Simulation summary

compound	symmetry	method	density of states N(E) averaged over approximately EF ± 0.2 eV [states/eV per atom]
TiReS3Te	P3m1	GGA-PBE	0.798